{"compound": "NaAg7Al8O16", "space_group": "P-6m2", "method": "HSE06", "formation energy from the elements [eV per atom]": -2.1}
{"compound": "LaMg4Al2", "space_group": "Cmmm", "system": "(041) surface plane", "method": "r2SCAN", "work function φ [eV]": 3.6}
{"compound": "lithium cadmium vanadate (LiCdVO4)", "space_group": "Cmcm", "system": "ion: Cu, by: interstitial, directions: 1", "method": "a search for hops corrected in HSE06 (with a learned potential, which alone relaxed some or all structures)", "Em (Cu_i, lowest-barrier path, HSE06) [eV]": 0.33}
{"compound": "perovskite SrBiO3", "method": "r2SCAN", "formation energy from the elements [eV per atom]": -2.0}
{"compound": "ThFe5", "space_group": "P6/mmm", "system": "(11-22) surface", "method": "r2SCAN", "work function φ [eV]": 3.7}
{"compound": "Pt2InSb", "space_group": "P-6m2", "method": "r²SCAN+rVV10", "remark": "with most of the surface rearranged", "elongation of the Wulff polyhedron": 1.3, "flatness of the crystal's equilibrium form": 1, "fraction of the Wulff shape covered by the predominant {hkl} family [%]": 33, "weighted surface energy γ̄ (Wulff shape) [J/m2]": 1.32, "energy of formation of a 5 nm nanocrystal [eV per atom]": -0.346, "sphericity of the Wulff shape": 0.95}
{"compound": "Cs12KAu4", "space_group": "Im-3", "system": "neutral potassium-site vacancy (VK), under potassium-rich conditions", "method": "r2SCAN", "formation energy E_f [eV]": 0.1}
{"compound": "GeSiO4", "space_group": "P3_121", "method": "r²SCANh", "theoretical min. direct gap [eV]": 6.41, "D_calc [g/cm^3]": 3.50, "E_compound − E_competing phases [meV/atom]": 39}
{"compound": "MgP2", "space_group": "Pna2_1", "method": "r2SCAN", "average volume per atom [A^3/atom]": 23}
{"compound": "Mg3Rh3In", "space_group": "R-3m", "method": "r2SCAN", "average volume per atom [A^3/atom]": 17}
{"compound": "CeCu4Al2", "space_group": "Pnma", "method": "r2SCAN", "theoretical band-gap energy [eV]": 0.0}
{"compound": "ScIr2O6", "space_group": "P-31m", "method": "r2SCAN", "G-modulus [GPa]": 51, "E [GPa]": 141}
{"compound": "Hf27Zr26MoN54", "space_group": "P-1", "method": "PBEsol", "average volume per atom [A^3/atom]": 12}
{"compound": "InGa3Se4", "space_group": "Pm", "method": "r2SCAN", "average volume per atom [A^3/atom]": 27}
{"compound": "Hf8Sn7O28(CO4)", "space_group": "Fmmm", "system": "(111) surface", "method": "r2SCAN", "remark": "perhaps lowered by a distortion", "γ_surf [J/m2]": 0.7}
{"compound": "LiScTeSe", "space_group": "P3m1", "method": "r²SCAN+rVV10", "G-modulus [GPa]": 12, "E [GPa]": 33}
{"compound": "Cs2KGaF6", "space_group": "Fm-3m", "method": "r²SCAN+rVV10", "average volume per atom [A^3/atom]": 18}
{"compound": "TiV3", "space_group": "Fm-3m", "method": "r2SCAN", "total magnetic moment per atom [μ_B/atom]": 0.2}
{"compound": "YZrF7", "space_group": "P21", "method": "r2SCAN", "D_calc [g/cm^3]": 3.73, "E_compound − E_competing phases [meV/atom]": 19, "atomisation energy per atom [eV per atom]": 6.00}
{"compound": "Ruddlesden-Popper Ba2ZrO4", "space_group": "I4/mmm", "method": "r2SCAN", "elongation of the Wulff polyhedron": 1, "flatness of the crystal's equilibrium form": 1.442, "fraction of the Wulff shape covered by the predominant {hkl} family [%]": 40, "weighted surface energy γ̄ (Wulff shape) [J/m2]": 0.83, "energy of formation of a 5 nm nanocrystal [eV per atom]": -3.259, "sphericity of the Wulff shape": 0.87}
{"compound": "Hf3OsCu2", "space_group": "P-3m1", "system": "(10-12) surface plane", "method": "r2SCAN", "work function φ [eV]": 4.1}
{"compound": "Zr8CO3", "space_group": "C2/m", "system": "interstitial Cl", "method": "r2SCAN", "remark": "with one O atom pushed out of its site", "excess volume of the cell with one added Cl atom over the pristine cell [Å³]": 17.9}
{"compound": "arsenic dioxide (AsO2)", "space_group": "Pnma", "method": "r²SCAN+rVV10", "G-modulus [GPa]": 23, "E [GPa]": 59}
{"compound": "AgHg2AlSe4", "space_group": "I-42m", "method": "HSE06+D3", "total magnetic moment per atom [μ_B/atom]": 0.0}